First-principles data

r2SCAN on r2SCAN+rVV10 geometries gives polar orthorhombic Pca2₁ HfO2 with Y on an Hf site paired with a vacant O site at the 180° domain wall on (010) (with the tetragonal pattern reversed and the polar layers in register, which is locally Pbca, charge +1, defect at (0, 0, 0) and (-0.25, -0.25, -0.25) of the non-polar parent's cell, 3-fold O site, one defect per 53 Å² of wall, wall moving with oxygen crossing the cation plane) (remark: not checked against measurements; a well on the path isn't counted; uncorrected for its images' field, which can attract the wall) an overall energy barrier for the domain wall to pass the defect, easier direction of 0.970 eV and a ΔE_barrier for the DW to pass the defect, overall, harder direction of 1.607 eV.

r2SCAN+rVV10 predicts that Sc substituting for Al paired with an N vacancy at the 180° domain wall on (10-10) in wurtzite AlN (the zigzag inversion boundary IDB*, charge +1, defect at (0.333, 0.667, 0) and (-0.333, 0.333, 0) of the non-polar parent's cell, one defect per 93 Å² of wall, wall moving held flat) (remark: not checked against measurements; uncorrected for its images' field, which can attract the wall) has an overall energy barrier for the domain wall to pass the defect, easier direction of 3.422 eV and a ΔE_barrier for the DW to pass the defect, overall, harder direction of 3.460 eV.

HSE06 on r2SCAN+rVV10 geometries gives Al in place of Hf at the head-to-tail 90° domain wall on (011) in polar orthorhombic (Pca21) Hf0.5Zr0.5O2 (a twin that exchanges b and c, by the operation (a,c,b), cations ordered in planes that alternate along a, charge -1, defect at (0, 0, 0) of the non-polar parent's cell, one defect per 75 Å² of wall, wall moving with oxygen staying in its cation tetrahedron) (remark: not checked against measurements; the periodic cell distorts the wall's potential step; the wall slides freely from some places; uncorrected for its images' field, which can attract the wall) an overall energy barrier for the domain wall to pass the defect, easier direction of 0.281 eV and a ΔE_barrier for the DW to pass the defect, overall, harder direction of 0.324 eV.

r2SCAN on r2SCAN+rVV10 geometries gives Al in place of Hf at the head-to-tail 90° domain wall on (011) in polar orthorhombic (Pca21) HfO2 (a twin that exchanges b and c, by the operation (a,c,b), charge -1, defect at (0.5, 0.5, 0) of the non-polar parent's cell, one defect per 74 Å² of wall, wall moving with oxygen staying in its cation tetrahedron) (remark: not checked against measurements; the periodic cell distorts the wall's potential step; the wall slides freely from some places; only estimated from the clean wall's barrier; uncorrected for its images' field, which can attract the wall) an overall energy barrier for the domain wall to pass the defect, easier direction of 0.299 eV and a ΔE_barrier for the DW to pass the defect, overall, harder direction of 0.340 eV.

LDA on r2SCAN+rVV10 geometries gives La in place of Zr paired with a vacancy of O at the 180° domain wall on (100) in polar orthorhombic (Pca21) ZrO2 (with the tetragonal pattern reversed and the polar layers in register, charge +1, defect at (0, 0, 0) and (0.25, -0.25, -0.25) of the non-polar parent's cell, 3-fold O site, one defect per 51 Å² of wall, wall moving with oxygen crossing the cation plane) (remark: not checked against measurements; the wall slides freely from some places; uncorrected for its images' field, which can attract the wall) an overall energy barrier for the domain wall to pass the defect, easier direction of 0.963 eV and a ΔE_barrier for the DW to pass the defect, overall, harder direction of 1.166 eV.